1. BaIrSn (C2/m): r²SCAN C11 54.5 GPa, C12 42.5 GPa, C13 16.6 GPa, C22 90.4 GPa, C23 22.8 GPa, C33 68.7 GPa
2. ordered BaIn0.5Ga2Al1.5 (P-4m2): r²SCAN density of states at the Fermi energy 0.22 per eV per atom
3. Hf2Co4P3 (P-62m): r²SCAN average Hf Bader charge 1.77 e, average Co Bader charge -0.15 e, average P Bader charge -0.99 e
4. Cs4Np3Si4O17 (C2/m): r²SCAN calculated Eg (direct) 0.34 eV, calculated band-gap energy (incl. SOC) 0.30 eV